Task: estimate the rVV10 result for neutral Mo_{Se} (site 2 of 3) in WMoSSe3 (space group Pmm2) (48-atom supercell).
Answer: computed electronic gap between occupied and empty levels 0.296 eV

Task: estimate the r2SCANh result for Al_{In} (site 4 of 6) in In6GaAs2Sb5 (space group R3m) (doped with 4.17% aluminum).
Answer: computed electronic gap between occupied and empty levels 0.000 eV